At the r²SCAN+rVV10 level, a top Zr atom (originally bonded to 6 F) carrying 3 OH (the surface has 3 F fewer) on β-phase ZrF4(100) (1.54 nm² supercell) shows a QTAIM charge of the Zr atom of 2.80 e, a Q_Bader(ligands, total) of -1.88 e, a distance the Zr atom is displaced outwards of 0.06 Å, a length of the shortest bond between Zr and a surface atom of 2.09 Å and a number of surface bonds retained by the Zr atom of 3.